With AMSET without the carriers' screening of phonons (r²SCAN's bands fitted to HSE06's, with spin-orbit coupling), we obtain for Zn3MoN4 (Pmn21) a hole mobility at 900 K (AMSET) of 2 cm²/Vs, a (S²σ)_max for hole doping (AMSET, T = 900 K) of 3.9 μW/(cm K²), a Seebeck coefficient calculated with AMSET at 900 K and a hole concentration of 10¹⁹ cm⁻³ of 496 μV K⁻¹, a peak p-type ZT at 900 K with an assumed lattice thermal conductivity of 0.30, a hole drift mobility along the second-best axis at T = 900 K from AMSET of 2 cm²/Vs and an intrinsic hole–polar-phonon scattering rate at 900 K of 350.8 per ps. With AMSET without the carriers' screening of phonons (r²SCAN's bands fitted to HSE06's, with spin-orbit coupling), we obtain for CdZn2Te3 (Imm2) (temperature: 900, bands: hse06, carriers: holes, doping: 19) a hole mobility at 900 K (AMSET) of 20 cm²/Vs, a hole drift mobility along the second-best axis at T = 900 K from AMSET of 19 cm²/Vs, a relative contribution of polar optical phonons to hole scattering in the pure crystal at 900 K of 92 %, an intrinsic hole–polar-phonon scattering rate at 900 K of 147.0 per ps, a hole drift mobility μ computed using AMSET at a carrier density of 10¹⁹ cm⁻³ and 900 K of 18 cm²/Vs and a p-type conductivity at p = 10¹⁹ cm⁻³ and 900 K (AMSET) of 28 S/cm. With AMSET without the carriers' screening of phonons (r²SCAN's bands fitted to HSE06's, with spin-orbit coupling), we obtain for TaI2Br2 (Immm, orthorhombic) a hole mobility at 900 K (AMSET) of 0.0 cm²/Vs, a (S²σ)_max for hole doping (AMSET, T = 900 K) of 2.0 μW/(cm K²), a Seebeck coefficient calculated with AMSET at 900 K and a hole concentration of 10¹⁹ cm⁻³ of 633 μV K⁻¹, a peak p-type ZT at 900 K with an assumed lattice thermal conductivity of 0.17, a hole drift mobility along the second-best axis at T = 900 K from AMSET of 0.0 cm²/Vs and an intrinsic hole–polar-phonon scattering rate at 900 K of 718.5 per ps. With AMSET without the carriers' screening of phonons (r²SCAN's bands fitted to HSE06's, with spin-orbit coupling), we obtain for BeZn3Te4 (P-43m, cubic) a hole mobility at 900 K (AMSET) of 26 cm²/Vs, a (S²σ)_max for hole doping (AMSET, T = 900 K) of 19.6 μW/(cm K²), a Seebeck coefficient calculated with AMSET at 900 K and a hole concentration of 10¹⁹ cm⁻³ of 420 μV K⁻¹, a peak p-type ZT at 900 K with an assumed lattice thermal conductivity of 0.98, a hole drift mobility along the second-best axis at T = 900 K from AMSET of 26 cm²/Vs and an intrinsic hole–polar-phonon scattering rate at 900 K of 117.3 per ps. With AMSET without the carriers' screening of phonons (r²SCAN's bands fitted to HSE06's, with spin-orbit coupling), we obtain for Zn4MgTe5 (P3m1, trigonal) a hole mobility at 900 K (AMSET) of 11 cm²/Vs, a (S²σ)_max for hole doping (AMSET, T = 900 K) of 10.1 μW/(cm K²), a Seebeck coefficient calculated with AMSET at 900 K and a hole concentration of 10¹⁹ cm⁻³ of 427 μV K⁻¹, a peak p-type ZT at 900 K with an assumed lattice thermal conductivity of 0.59, a hole drift mobility along the second-best axis at T = 900 K from AMSET of 15 cm²/Vs and an intrinsic hole–polar-phonon scattering rate at 900 K of 165.8 per ps. With AMSET without the carriers' screening of phonons (r²SCAN's bands fitted to HSE06's, with spin-orbit coupling), we obtain for Zn7MgO8 (P3m1, trigonal) a hole mobility at 900 K (AMSET) of 1 cm²/Vs, a (S²σ)_max for hole doping (AMSET, T = 900 K) of 6.7 μW/(cm K²), a Seebeck coefficient calculated with AMSET at 900 K and a hole concentration of 10¹⁹ cm⁻³ of 586 μV K⁻¹, a peak p-type ZT at 900 K with an assumed lattice thermal conductivity of 0.48, a hole drift mobility along the second-best axis at T = 900 K from AMSET of 1 cm²/Vs and an intrinsic hole–polar-phonon scattering rate at 900 K of 580.4 per ps. With AMSET without the carriers' screening of phonons (r²SCAN's bands fitted to HSE06's, with spin-orbit coupling), we obtain for HgMg3Te4 (I-42m, tetragonal) (temperature: 900, bands: hse06, carriers: holes, doping: 19) a hole mobility at 900 K (AMSET) of 6 cm²/Vs, a hole drift mobility along the second-best axis at T = 900 K from AMSET of 6 cm²/Vs, a relative contribution of polar optical phonons to hole scattering in the pure crystal at 900 K of 94 %, an intrinsic hole–polar-phonon scattering rate at 900 K of 326.5 per ps, a hole drift mobility μ computed using AMSET at a carrier density of 10¹⁹ cm⁻³ and 900 K of 5 cm²/Vs and a p-type conductivity at p = 10¹⁹ cm⁻³ and 900 K (AMSET) of 9 S/cm. Calculations on TlTeI3 (P1) with AMSET without the carriers' screening of phonons (r²SCAN's bands fitted to HSE06's, with spin-orbit coupling) yield a hole mobility at 900 K (AMSET) of 1 cm²/Vs, a (S²σ)_max for hole doping (AMSET, T = 900 K) of 1.2 μW/(cm K²), a Seebeck coefficient calculated with AMSET at 900 K and a hole concentration of 10¹⁹ cm⁻³ of 494 μV K⁻¹, a peak p-type ZT at 900 K with an assumed lattice thermal conductivity of 0.10, a hole drift mobility along the second-best axis at T = 900 K from AMSET of 1 cm²/Vs and an intrinsic hole–polar-phonon scattering rate at 900 K of 1068.2 per ps. Calculations on Rb4CdCl6 (R-3c) with AMSET without the carriers' screening of phonons (r²SCAN's bands fitted to HSE06's, with spin-orbit coupling) yield a hole mobility at 900 K (AMSET) of 0.0 cm²/Vs, a (S²σ)_max for hole doping (AMSET, T = 900 K) of 0.2 μW/(cm K²), a Seebeck coefficient calculated with AMSET at 900 K and a hole concentration of 10¹⁹ cm⁻³ of 644 μV K⁻¹, a peak p-type ZT at 900 K with an assumed lattice thermal conductivity of 0.02, a hole drift mobility along the second-best axis at T = 900 K from AMSET of 0.0 cm²/Vs and an intrinsic hole–polar-phonon scattering rate at 900 K of 3439.5 per ps. With AMSET without the carriers' screening of phonons (r²SCAN's bands fitted to HSE06's, with spin-orbit coupling), we obtain for TiSnO4 (P-421m) (temperature: 900, bands: hse06, carriers: holes, doping: 19) a hole mobility at 900 K (AMSET) of 1 cm²/Vs, a hole drift mobility along the second-best axis at T = 900 K from AMSET of 1 cm²/Vs, a relative contribution of polar optical phonons to hole scattering in the pure crystal at 900 K of 100 %, an intrinsic hole–polar-phonon scattering rate at 900 K of 745.8 per ps, a hole drift mobility μ computed using AMSET at a carrier density of 10¹⁹ cm⁻³ and 900 K of 1 cm²/Vs and a p-type conductivity at p = 10¹⁹ cm⁻³ and 900 K (AMSET) of 2 S/cm. With AMSET without the carriers' screening of phonons (r²SCAN's bands fitted to HSE06's, with spin-orbit coupling), we obtain for MgCdZn2Te4 (I-4) (temperature: 900, bands: hse06, carriers: holes, doping: 19) a hole mobility at 900 K (AMSET) of 14 cm²/Vs, a hole drift mobility along the second-best axis at T = 900 K from AMSET of 14 cm²/Vs, a relative contribution of polar optical phonons to hole scattering in the pure crystal at 900 K of 94 %, an intrinsic hole–polar-phonon scattering rate at 900 K of 176.5 per ps, a hole drift mobility μ computed using AMSET at a carrier density of 10¹⁹ cm⁻³ and 900 K of 13 cm²/Vs and a p-type conductivity at p = 10¹⁹ cm⁻³ and 900 K (AMSET) of 20 S/cm. Calculations on Ba3SbBO3 (P63/mmc, hexagonal) with AMSET without the carriers' screening of phonons (r²SCAN's bands fitted to HSE06's, with spin-orbit coupling) yield a hole mobility at 900 K (AMSET) of 1 cm²/Vs, a (S²σ)_max for hole doping (AMSET, T = 900 K) of 3.0 μW/(cm K²), a Seebeck coefficient calculated with AMSET at 900 K and a hole concentration of 10¹⁹ cm⁻³ of 522 μV K⁻¹, a peak p-type ZT at 900 K with an assumed lattice thermal conductivity of 0.25, a hole drift mobility along the second-best axis at T = 900 K from AMSET of 0.0 cm²/Vs and an intrinsic hole–polar-phonon scattering rate at 900 K of 900.4 per ps. With AMSET without the carriers' screening of phonons (r²SCAN's bands fitted to HSE06's, with spin-orbit coupling), we obtain for InBi3S6 (R3m, rhombohedral) a hole mobility at 900 K (AMSET) of 3 cm²/Vs, a (S²σ)_max for hole doping (AMSET, T = 900 K) of 4.5 μW/(cm K²), a Seebeck coefficient calculated with AMSET at 900 K and a hole concentration of 10¹⁹ cm⁻³ of 420 μV K⁻¹, a peak p-type ZT at 900 K with an assumed lattice thermal conductivity of 0.26, a hole drift mobility along the second-best axis at T = 900 K from AMSET of 3 cm²/Vs and an intrinsic hole–polar-phonon scattering rate at 900 K of 394.8 per ps. Calculations on cesium hexabromostannate (Cs2SnBr6) (Fm-3m, cubic) with AMSET without the carriers' screening of phonons (r²SCAN's bands fitted to HSE06's, with spin-orbit coupling) yield a hole mobility at 900 K (AMSET) of 0.0 cm²/Vs, a (S²σ)_max for hole doping (AMSET, T = 900 K) of 1.0 μW/(cm K²), a Seebeck coefficient calculated with AMSET at 900 K and a hole concentration of 10¹⁹ cm⁻³ of 585 μV K⁻¹, a peak p-type ZT at 900 K with an assumed lattice thermal conductivity of 0.09, a hole drift mobility along the second-best axis at T = 900 K from AMSET of 0.0 cm²/Vs and an intrinsic hole–polar-phonon scattering rate at 900 K of 2047.9 per ps. Calculations on Cd2MgTe3 (Cc, monoclinic) with AMSET without the carriers' screening of phonons (r²SCAN's bands fitted to HSE06's, with spin-orbit coupling) yield a hole mobility at 900 K (AMSET) of 10 cm²/Vs, a (S²σ)_max for hole doping (AMSET, T = 900 K) of 11.2 μW/(cm K²), a Seebeck coefficient calculated with AMSET at 900 K and a hole concentration of 10¹⁹ cm⁻³ of 451 μV K⁻¹, a peak p-type ZT at 900 K with an assumed lattice thermal conductivity of 0.70, a hole drift mobility along the second-best axis at T = 900 K from AMSET of 10 cm²/Vs and an intrinsic hole–polar-phonon scattering rate at 900 K of 222.9 per ps. With AMSET without the carriers' screening of phonons (r²SCAN's bands fitted to HSE06's, with spin-orbit coupling), we obtain for AlSiCN (P3m1) a hole mobility at 900 K (AMSET) of 8 cm²/Vs, a (S²σ)_max for hole doping (AMSET, T = 900 K) of 16.6 μW/(cm K²), a Seebeck coefficient calculated with AMSET at 900 K and a hole concentration of 10¹⁹ cm⁻³ of 507 μV K⁻¹, a peak p-type ZT at 900 K with an assumed lattice thermal conductivity of 0.89, a hole drift mobility along the second-best axis at T = 900 K from AMSET of 11 cm²/Vs and an intrinsic hole–polar-phonon scattering rate at 900 K of 177.0 per ps. With AMSET without the carriers' screening of phonons (r²SCAN's bands fitted to HSE06's, with spin-orbit coupling), we obtain for LaGeSe3 (P21/c, monoclinic) a hole mobility at 900 K (AMSET) of 2 cm²/Vs, a (S²σ)_max for hole doping (AMSET, T = 900 K) of 2.9 μW/(cm K²), a Seebeck coefficient calculated with AMSET at 900 K and a hole concentration of 10¹⁹ cm⁻³ of 464 μV K⁻¹, a peak p-type ZT at 900 K with an assumed lattice thermal conductivity of 0.23, a hole drift mobility along the second-best axis at T = 900 K from AMSET of 2 cm²/Vs and an intrinsic hole–polar-phonon scattering rate at 900 K of 510.8 per ps. Calculations on chalcopyrite SnBeP2 with AMSET without the carriers' screening of phonons (r²SCAN's bands fitted to HSE06's, with spin-orbit coupling) yield a hole mobility at 900 K (AMSET) of 56 cm²/Vs, a (S²σ)_max for hole doping (AMSET, T = 900 K) of 62.4 μW/(cm K²), a Seebeck coefficient calculated with AMSET at 900 K and a hole concentration of 10¹⁹ cm⁻³ of 462 μV K⁻¹, a peak p-type ZT at 900 K with an assumed lattice thermal conductivity of 1.85, a hole drift mobility along the second-best axis at T = 900 K from AMSET of 57 cm²/Vs and an intrinsic hole–polar-phonon scattering rate at 900 K of 60.9 per ps. With AMSET without the carriers' screening of phonons (r²SCAN's bands fitted to HSE06's, with spin-orbit coupling), we obtain for BaSn2S3 (P21/m) a hole mobility at 900 K (AMSET) of 4 cm²/Vs, a (S²σ)_max for hole doping (AMSET, T = 900 K) of 1.9 μW/(cm K²), a Seebeck coefficient calculated with AMSET at 900 K and a hole concentration of 10¹⁹ cm⁻³ of 388 μV K⁻¹, a peak p-type ZT at 900 K with an assumed lattice thermal conductivity of 0.17, a hole drift mobility along the second-best axis at T = 900 K from AMSET of 5 cm²/Vs and an intrinsic hole–polar-phonon scattering rate at 900 K of 457.5 per ps. With AMSET, without screening, in r²SCAN with spin-orbit coupling, we obtain for Zn5Se4S (I-4, tetragonal) (temperature: 900, carriers: holes, doping: 19) a hole mobility at 900 K (AMSET) of 7 cm²/Vs, a Seebeck coefficient calculated with AMSET at 900 K and a hole concentration of 10¹⁹ cm⁻³ of 488 μV K⁻¹ and a (S²σ)_max for hole doping (AMSET, T = 900 K) of 14.8 μW/(cm K²). With AMSET without the carriers' screening of phonons (r²SCAN's bands fitted to HSE06's, with spin-orbit coupling), we obtain for TiNa2GeO5 (P4/nmm, tetragonal) a hole mobility at 900 K (AMSET) of 0.0 cm²/Vs, a (S²σ)_max for hole doping (AMSET, T = 900 K) of 1.2 μW/(cm K²), a Seebeck coefficient calculated with AMSET at 900 K and a hole concentration of 10¹⁹ cm⁻³ of 557 μV K⁻¹, a peak p-type ZT at 900 K with an assumed lattice thermal conductivity of 0.10, a hole drift mobility along the second-best axis at T = 900 K from AMSET of 0.0 cm²/Vs and an intrinsic hole–polar-phonon scattering rate at 900 K of 1628.9 per ps. Calculations on ZnYCsTe3 (Cmcm, orthorhombic) with AMSET without the carriers' screening of phonons (r²SCAN's bands fitted to HSE06's, with spin-orbit coupling) yield a hole mobility at 900 K (AMSET) of 7 cm²/Vs, a (S²σ)_max for hole doping (AMSET, T = 900 K) of 3.9 μW/(cm K²), a Seebeck coefficient calculated with AMSET at 900 K and a hole concentration of 10¹⁹ cm⁻³ of 387 μV K⁻¹, a peak p-type ZT at 900 K with an assumed lattice thermal conductivity of 0.30, a hole drift mobility along the second-best axis at T = 900 K from AMSET of 5 cm²/Vs and an intrinsic hole–polar-phonon scattering rate at 900 K of 414.8 per ps. With AMSET without the carriers' screening of phonons (r²SCAN's bands fitted to HSE06's, with spin-orbit coupling), we obtain for PbCaSr (Pnma, orthorhombic) a hole mobility at 900 K (AMSET) of 9 cm²/Vs, a (S²σ)_max for hole doping (AMSET, T = 900 K) of 5.0 μW/(cm K²), a Seebeck coefficient calculated with AMSET at 900 K and a hole concentration of 10¹⁹ cm⁻³ of 28 μV K⁻¹, a peak p-type ZT at 900 K with an assumed lattice thermal conductivity of 0.35, a hole drift mobility along the second-best axis at T = 900 K from AMSET of 5 cm²/Vs and an intrinsic hole–polar-phonon scattering rate at 900 K of 210.8 per ps. With AMSET without the carriers' screening of phonons (r²SCAN's bands fitted to HSE06's, with spin-orbit coupling), we obtain for Cd2TeS (P3m1, trigonal) a hole mobility at 900 K (AMSET) of 14 cm²/Vs, a (S²σ)_max for hole doping (AMSET, T = 900 K) of 6.1 μW/(cm K²), a Seebeck coefficient calculated with AMSET at 900 K and a hole concentration of 10¹⁹ cm⁻³ of 363 μV K⁻¹, a peak p-type ZT at 900 K with an assumed lattice thermal conductivity of 0.44, a hole drift mobility along the second-best axis at T = 900 K from AMSET of 21 cm²/Vs and an intrinsic hole–polar-phonon scattering rate at 900 K of 221.0 per ps. With AMSET without the carriers' screening of phonons (r²SCAN's bands fitted to HSE06's, with spin-orbit coupling), we obtain for InSc3S6 (R3, rhombohedral) a hole mobility at 900 K (AMSET) of 3 cm²/Vs, a (S²σ)_max for hole doping (AMSET, T = 900 K) of 6.4 μW/(cm K²), a Seebeck coefficient calculated with AMSET at 900 K and a hole concentration of 10¹⁹ cm⁻³ of 498 μV K⁻¹, a peak p-type ZT at 900 K with an assumed lattice thermal conductivity of 0.43, a hole drift mobility along the second-best axis at T = 900 K from AMSET of 2 cm²/Vs and an intrinsic hole–polar-phonon scattering rate at 900 K of 426.0 per ps. With AMSET without the carriers' screening of phonons (r²SCAN's bands fitted to HSE06's, with spin-orbit coupling), we obtain for Al2CS (P-3m1) (temperature: 900, bands: hse06, carriers: holes, doping: 19) a hole mobility at 900 K (AMSET) of 3 cm²/Vs, a hole drift mobility along the second-best axis at T = 900 K from AMSET of 4 cm²/Vs, a relative contribution of polar optical phonons to hole scattering in the pure crystal at 900 K of 82 %, an intrinsic hole–polar-phonon scattering rate at 900 K of 287.5 per ps, a hole drift mobility μ computed using AMSET at a carrier density of 10¹⁹ cm⁻³ and 900 K of 2 cm²/Vs and a p-type conductivity at p = 10¹⁹ cm⁻³ and 900 K (AMSET) of 3 S/cm. Calculations on GeSiS4 (I-4, tetragonal) with AMSET without the carriers' screening of phonons (r²SCAN's bands fitted to HSE06's, with spin-orbit coupling) yield a hole mobility at 900 K (AMSET) of 1 cm²/Vs, a (S²σ)_max for hole doping (AMSET, T = 900 K) of 7.3 μW/(cm K²), a Seebeck coefficient calculated with AMSET at 900 K and a hole concentration of 10¹⁹ cm⁻³ of 626 μV K⁻¹, a peak p-type ZT at 900 K with an assumed lattice thermal conductivity of 0.58, a hole drift mobility along the second-best axis at T = 900 K from AMSET of 1 cm²/Vs and an intrinsic hole–polar-phonon scattering rate at 900 K of 517.8 per ps. Calculations on tin selenohypodiphosphate (Sn2P2Se6) (P21/c, monoclinic) with AMSET without the carriers' screening of phonons (r²SCAN's bands fitted to HSE06's, with spin-orbit coupling) yield a hole mobility at 900 K (AMSET) of 2 cm²/Vs, a (S²σ)_max for hole doping (AMSET, T = 900 K) of 3.1 μW/(cm K²), a Seebeck coefficient calculated with AMSET at 900 K and a hole concentration of 10¹⁹ cm⁻³ of 501 μV K⁻¹, a peak p-type ZT at 900 K with an assumed lattice thermal conductivity of 0.26, a hole drift mobility along the second-best axis at T = 900 K from AMSET of 2 cm²/Vs and an intrinsic hole–polar-phonon scattering rate at 900 K of 666.6 per ps. Calculations on In2TeSe2 (I41md, tetragonal) with AMSET without the carriers' screening of phonons (r²SCAN's bands fitted to HSE06's, with spin-orbit coupling) yield a hole mobility at 900 K (AMSET) of 2 cm²/Vs, a (S²σ)_max for hole doping (AMSET, T = 900 K) of 1.6 μW/(cm K²), a Seebeck coefficient calculated with AMSET at 900 K and a hole concentration of 10¹⁹ cm⁻³ of 447 μV K⁻¹, a peak p-type ZT at 900 K with an assumed lattice thermal conductivity of 0.14, a hole drift mobility along the second-best axis at T = 900 K from AMSET of 2 cm²/Vs and an intrinsic hole–polar-phonon scattering rate at 900 K of 422.5 per ps. With AMSET without the carriers' screening of phonons (r²SCAN's bands fitted to HSE06's, with spin-orbit coupling), we obtain for CdLaAsO (P4/nmm, tetragonal) a hole mobility at 900 K (AMSET) of 7 cm²/Vs, a (S²σ)_max for hole doping (AMSET, T = 900 K) of 14.5 μW/(cm K²), a Seebeck coefficient calculated with AMSET at 900 K and a hole concentration of 10¹⁹ cm⁻³ of 454 μV K⁻¹, a peak p-type ZT at 900 K with an assumed lattice thermal conductivity of 0.66, a hole drift mobility along the second-best axis at T = 900 K from AMSET of 10 cm²/Vs and an intrinsic hole–polar-phonon scattering rate at 900 K of 349.4 per ps. Calculations on Hg3MgS4 (P-43m, cubic) with AMSET without the carriers' screening of phonons (r²SCAN's bands fitted to HSE06's, with spin-orbit coupling) yield a hole mobility at 900 K (AMSET) of 3 cm²/Vs, a (S²σ)_max for hole doping (AMSET, T = 900 K) of 14.7 μW/(cm K²), a Seebeck coefficient calculated with AMSET at 900 K and a hole concentration of 10¹⁹ cm⁻³ of 561 μV K⁻¹, a peak p-type ZT at 900 K with an assumed lattice thermal conductivity of 0.83, a hole drift mobility along the second-best axis at T = 900 K from AMSET of 3 cm²/Vs and an intrinsic hole–polar-phonon scattering rate at 900 K of 509.8 per ps. Calculations on K2Mg3SiP4 (C222) with AMSET without the carriers' screening of phonons (r²SCAN's bands fitted to HSE06's, with spin-orbit coupling) yield a hole mobility at 900 K (AMSET) of 3 cm²/Vs, a (S²σ)_max for hole doping (AMSET, T = 900 K) of 4.7 μW/(cm K²), a Seebeck coefficient calculated with AMSET at 900 K and a hole concentration of 10¹⁹ cm⁻³ of 482 μV K⁻¹, a peak p-type ZT at 900 K with an assumed lattice thermal conductivity of 0.36, a hole drift mobility along the second-best axis at T = 900 K from AMSET of 3 cm²/Vs and an intrinsic hole–polar-phonon scattering rate at 900 K of 631.1 per ps.